First-principles data

At the r2SCAN level, Pt$_{2}$Ni$_{9}$Fe [P4/mmm, No. 123] shows a nearest neighbours (Fe–Ni) of 2.47 Å, a nearest neighbours (Ni–Ni) of 2.47 Å and a nearest neighbours (Ni–Pt) of 2.54 Å.
According to r2SCAN, CrMoAs$_{4}$ [Cm, No. 8] has a nearest neighbours (As–As) of 2.43 Å, a nearest neighbours (Cr–As) of 2.50 Å and a nearest neighbours (Mo–As) of 2.59 Å.
At the r2SCAN level, AgCaF$_{6}$ [P-1, No. 2] shows a nearest neighbours (Ag–F) of 1.91 Å and a nearest neighbours (Ca–F) of 2.27 Å.
At the r2SCAN level, Pa(SeO3)2F [C2/c] shows a nearest neighbours (Se–O) of 1.69 Å and a nearest neighbours (Pa–F) of 2.13 Å.
At the r2SCAN+rVV10 level, C$_{14}$H$_{20}$CoN$_{10}$O$_{8}$ [P-1, No. 2] shows a nearest neighbours (O–H) of 0.98 Å, a nearest neighbours (N–H) of 1.01 Å, a nearest neighbours (C–H) of 1.08 Å, a nearest neighbours (C–O) of 1.25 Å, a nearest neighbours (C–N) of 1.31 Å and a nearest neighbours (Co–O) of 2.05 Å.
At the r2SCAN+U level, Dy-211 (BaDy$_{2}$CuO$_{5}$) shows a nearest neighbours (Cu–O) of 1.98 Å, a nearest neighbours (Dy–O) of 2.27 Å and a nearest neighbours (Ba–O) of 2.61 Å.
At the r2SCAN level, Ga$_{10}$Pb$_{3}$GeO$_{20}$ [C2/m, No. 12] shows a nearest neighbours (Ga–O) of 1.83 Å, a nearest neighbours (Ge–O) of 1.90 Å and a nearest neighbours (Pb–O) of 2.35 Å.
At the r2SCAN level, AlZn$_{2}$BaSi [Imm2, No. 44] shows a nearest neighbours (Zn–Zn) of 2.61 Å, a nearest neighbours (Al–Si) of 2.62 Å and a nearest neighbours (Ba–Si) of 3.35 Å.
According to r2SCAN+rVV10, C$_{11}$H$_{15}$CuN$_{3}$O$_{5}$ [P-1, No. 2] has a nearest neighbours (H–O) of 0.99 Å, a nearest neighbours (N–H) of 1.01 Å, a nearest neighbours (H–C) of 1.08 Å, a nearest neighbours (C–O) of 1.24 Å, a nearest neighbours (N–C) of 1.29 Å and a nearest neighbours (C–C) of 1.38 Å.
At the r2SCAN level, AmCe$_{2}$N$_{3}$ [Immm, No. 71] shows a nearest neighbours (Ce–N) of 2.48 Å and a nearest neighbours (Am–N) of 2.54 Å.
At the r2SCAN level, Al$_{3}$MnLa$_{3}$Ge$_{2}$ [P-62m, No. 189] shows a nearest neighbours (Mn–Al) of 2.77 Å, a nearest neighbours (Al–Ge) of 2.90 Å and a nearest neighbours (La–Mn) of 2.99 Å.
According to r2SCAN+rVV10, BeRbCsCl$_{4}$ [P2$_{1}$/m, No. 11] has a nearest neighbours (Be–Cl) of 2.02 Å, a nearest neighbours (Rb–Cl) of 3.19 Å and a nearest neighbours (Cs–Cl) of 3.50 Å.
According to r2SCAN, Zr$_{2}$CBi [R3m, No. 160] has a nearest neighbours (Zr–C) of 2.32 Å and a nearest neighbours (Zr–Bi) of 3.12 Å.
According to r2SCAN, CuPt$_{14}$Mo [P4/mmm, No. 123] has a nearest neighbours (Mo–Pt) of 2.73 Å, a nearest neighbours (Pt–Pt) of 2.73 Å and a nearest neighbours (Pt–Cu) of 2.74 Å.
According to r2SCAN, NpRhBa$_{2}$S$_{6}$ [C2/m, No. 12] has a nearest neighbours (Rh–S) of 2.37 Å, a nearest neighbours (Np–S) of 2.56 Å and a nearest neighbours (Ba–S) of 3.17 Å.
At the r2SCAN+rVV10 level, CH$_{9}$Cl$_{2}$N$_{5}$ [P2$_{1}$/c, No. 14] shows a nearest neighbours (H–N) of 1.02 Å, a nearest neighbours (C–N) of 1.32 Å and a nearest neighbours (H–Cl) of 2.06 Å.
According to r2SCAN, CsC$_{2}$O$_{2}$ [C2/m, No. 12] has a nearest neighbours (C–O) of 1.25 Å and a nearest neighbours (Cs–O) of 3.05 Å.
At the r2SCAN level, AlGaHf$_{4}$C$_{2}$ [P-6m2, No. 187] shows a nearest neighbours (Hf–C) of 2.26 Å, a nearest neighbours (Hf–Ga) of 2.93 Å and a nearest neighbours (Hf–Al) of 3.00 Å.
According to r2SCAN, Ag$_{2}$SrGeF$_{8}$ [P2/m, No. 10] has a nearest neighbours (Ge–F) of 1.79 Å, a nearest neighbours (Ag–F) of 2.36 Å and a nearest neighbours (Sr–F) of 2.44 Å.
At the r2SCAN+rVV10 level, Al$_{2}$Sr$_{2}$BaAs$_{4}$ [C2/m, No. 12] shows a nearest neighbours (Al–As) of 2.39 Å, a nearest neighbours (Sr–As) of 3.20 Å and a nearest neighbours (Ba–As) of 3.27 Å.
According to r2SCAN, BaAu12Al6 [R-3m] has a nearest neighbours (Au–Al) of 2.61 Å and a nearest neighbours (Ba–Au) of 3.30 Å.
According to r2SCAN+U, YMn2O6 [P-31m] has a nearest neighbours (Mn–O) of 1.88 Å and a nearest neighbours (Y–O) of 2.28 Å.
According to r2SCAN+U, RuCoLiF$_{6}$ [P-31c, No. 163] has a nearest neighbours (Li–F) of 1.99 Å, a nearest neighbours (Ru–F) of 2.01 Å and a nearest neighbours (Co–F) of 2.03 Å.
At the r2SCAN level, L21 InCu$_{2}$Pr shows a nearest neighbours (Cu–In) of 2.93 Å and a nearest neighbours (Pr–Cu) of 2.93 Å.